{"formula": "trigonal ScAlN2", "sg": "No. 156", "case": "+2.4% biaxial strain in the (0001) plane, other dimensions held", "xc": "WC", "calculated band gap [eV]": 2.9}
{"formula": "Rb2Te", "sg": "Fm-3m", "case": "on the lattice of Rb2Se", "xc": "HSE", "calculated band gap [eV]": 3.0, "experimental value": "unstrained Rb2Te (phase not stated): band gap = 3.3 eV"}
{"formula": "Al2Pt", "sg": "I4/mmm", "xc": "LDA (VWN)+SOC", "calculated band gap [eV]": 0.0, "experimental value": "Al2Pt (Fm-3m): band gap = 0 eV (a metal, no gap)"}
{"formula": "tetragonal GaAlAs2", "sg": "No. 115", "case": "on the lattice of GaAlP2", "xc": "GW (G₀W₀@PBE)", "calculated band gap [eV]": 1.7}
{"formula": "B1 CaS", "case": "+1.6% biaxial strain in the (111) plane", "xc": "HSE", "calculated band gap [eV]": 3.3, "experimental value": "unstrained CaS (cubic, Fm-3m): band gap = 4.52 eV (single crystal, indirect, optical absorption)"}
{"formula": "InGaAlN3", "sg": "P3m1", "case": "-2.4% biaxial strain in the (0001) plane, other dimensions held", "xc": "HSE06@PBE", "calculated band gap [eV]": 2.0}
{"formula": "zinc blende CdSe", "xc": "GGA-PBE", "calculated band gap [eV]": 0.6, "experimental value": "band gap = 1.7 eV (zincblende, 300 K)"}
{"formula": "zinc blende AlAs", "case": "+1.6% biaxial strain in the (111) plane, other dimensions held", "xc": "GGA-PBE", "calculated band gap [eV]": 1.4, "experimental value": "unstrained AlAs (F-43m): band gap = 2.2 eV (0 K)"}